DFT results

chalcopyrite CuGaTe2 (I-42d), Sn substituting for Cu, 1 in 8
functional: PBEsol
substitutional energy: 1.7 eV

manganese boride (Mn3B4) (Immm)
functional: LDA
remark: doubtful: it includes the strain energy of another functional's geometry
heat of formation: -0.4 eV/atom
observed: formation enthalpy = -236.4 kJ/mol (orthorhombic, 298 K)